First-principles data

Formula & Space group & Functional & Mean electron effective mass [m_e] \\
\hline
CaPdP2O7 & Imma & r²SCAN & 4.70 \\
Tl2PaSb2Se6 & C2/m & r2SCAN+rVV10 & 0.62 \\
Cr3(P2O7)2 & P-1 & r2SCAN+U & 5.30 \\
CaLa2Se4 & Fd-3m & r2SCAN+rVV10 & 0.65 \\